Simulation summary

With PW91, we obtain for Cr1 Cs1 P2 Te7 (space group #5) (remark: doubtful: it includes the strain energy of another functional's geometry) a formation energy per atom of -0.15 eV per atom.
Calculations on Br2 Cu3 O4 Sr2 (space group #139) with PBE yield a magnetic moment of 0.08 μ_B/atom.